First-principles data

Calculations on Li4CrF7 [F-43m] with r2SCAN+U yield a V/N of 11.6 Å³ per atom. Calculations on MgAg3Sn2 [No. 63] with r²SCAN yield a V/N of 21.3 Å³ per atom. With r2SCAN+rVV10, we obtain for TlPbSnBr5 [No. 15] a V/N of 36.9 Å³ per atom. With r2SCAN+U, we obtain for FeZrTaO6 [P42nm] a V/N of 11.7 Å³ per atom. With r2SCAN+rVV10, we obtain for KPdHCl6 [No. 2] a V/N of 22.6 Å³ per atom. Calculations on La3IrSi3 [No. 12] with r²SCAN yield a V/N of 23.8 Å³ per atom. With r2SCAN+rVV10, we obtain for KAgZnCl4 [P21/m] a V/N of 24.8 Å³ per atom. With r2SCAN+rVV10, we obtain for Tl6SeI2Br2 [No. 12] a V/N of 35.2 Å³ per atom. Calculations on Li2CdMnF6 [No. 146] with r2SCAN+U yield a V/N of 11.3 Å³ per atom. Calculations on CsAg2P6O18 [No. 12] with r²SCAN yield a V/N of 14.9 Å³ per atom. Calculations on Y3BS2 [No. 70] with r²SCAN yield a V/N of 20.9 Å³ per atom. With r²SCAN, we obtain for Cs2TlGa3F12 [No. 166] a V/N of 16.5 Å³ per atom. Calculations on NaTiVO5 [C2/c] with r²SCAN yield a V/N of 12.4 Å³ per atom. Calculations on C8H6ClNO2 [No. 19] with r2SCAN+rVV10 yield a V/N of 9.9 Å³ per atom. With r²SCAN, we obtain for Rh7Ga [No. 225] a V/N of 13.7 Å³ per atom. With r²SCAN, we obtain for KAlGeO4 [No. 173] a V/N of 15.3 Å³ per atom. Calculations on CsK2Na3Br6 [No. 12] with r2SCAN+rVV10 yield a V/N of 32.0 Å³ per atom. Calculations on NaBa3Pu2O9 [No. 1] with r2SCAN+U yield a V/N of 16.1 Å³ per atom. Calculations on La6Ni2Ir [No. 14] with r²SCAN yield a V/N of 30.2 Å³ per atom. Calculations on BiSeCl (bismuth selenide chloride) [No. 62] with r2SCAN+rVV10 yield a V/N of 26.6 Å³ per atom. Calculations on Ti4VFe [No. 12] with r²SCAN yield a V/N of 15.3 Å³ per atom. Calculations on V2Ni9Pd [No. 123] with r²SCAN yield a V/N of 11.1 Å³ per atom. Calculations on MgNiSiO4 [No. 62] with r2SCAN+U yield a V/N of 10.2 Å³ per atom. Calculations on C28H34Cl4Cu2N4O2 [No. 1] with r2SCAN+rVV10 yield a V/N of 9.6 Å³ per atom.